compound & system & theory & remark & reactive adsorption energy from the gas (negative if exothermic) [eV] \\
\hline
Cl2 + bare rutile SnO2(110) system & coverage 0.78 per nm², reacted: split into Cl (on O) and Cl (on Sn), 1 Cl-Cl bond opened & rev-vdW-DF2//r2SCAN+rVV10 & not checked against measurements; depends on the slab's thickness; other products may be lower & -1.10 \\
CH3COOH/NiO(100) (clean surface) & coverage 0.73 per nm², reacted: split into C2H3O2 (on Ni) and H (on O), 1 O-H bond opened & RPBE-D3//r2SCAN+rVV10 & not checked against measurements; no Hubbard U; other products may be lower & -1.03 \\
ClF3 adsorbed on GaN(0001), with NH2 on three in four of the top Ga atoms and NH3 on the rest & coverage 0.95 per nm², reacted: split into F2Cl (unbound) and F (on N), 1 Cl-F bond opened & RPBE-D3//r2SCAN+rVV10 & not checked against measurements; the slab has an unscreened polarization field; other products may be lower & -2.13 \\
ClF3 adsorbed on bare hexagonal La2O3(0001) & coverage 0.83 per nm², reacted: split into FCl (on La) and 2 × F (on La), 2 Cl-F bonds opened & RPBE-D3//r2SCAN+rVV10 & not checked against measurements; other products may be lower & -3.71 \\
trifluoroacetylacetone (enol) adsorbed on Si(111), with one H on each top Si atom & coverage 0.87 per nm², reacted: C5H6O2F3 (with H from the surface, on Si), 1 O-H bond opened and 1 O-H bond formed & rev-vdW-DF2//r2SCAN+rVV10 & not checked against measurements; other products may be lower & -1.24 \\
MeSH adsorbed on bare monoclinic HfO2(-111) & coverage 0.76 per nm², reacted: split into CH3S (on Hf) and H (on O), 1 S-H bond opened & ωB97M-V//r2SCAN+rVV10 & not checked against measurements; other products may be lower & -1.70 \\
acetylacetone (enol) adsorbed on hydroxylated MgO(111), with 13.1 bridging OH per nm² & coverage 1.09 per nm², reacted: split into C5H7O2 (unbound) and H (on O), 1 O-H bond opened & HSE06-D3//r2SCAN+rVV10 & not checked against measurements; other products may be lower & -0.85 \\
SiMe3Cl adsorbed on bare diamond(100), with symmetric dimers (2×1) & coverage 0.99 per nm², reacted: split into SiC2H6Cl (on C) and CH3 (on C), 1 Si-C bond opened & rev-vdW-DF2//r2SCAN+rVV10 & the same calculation in r2SCAN+rVV10 missed its lab check; other products may be lower & -3.09 \\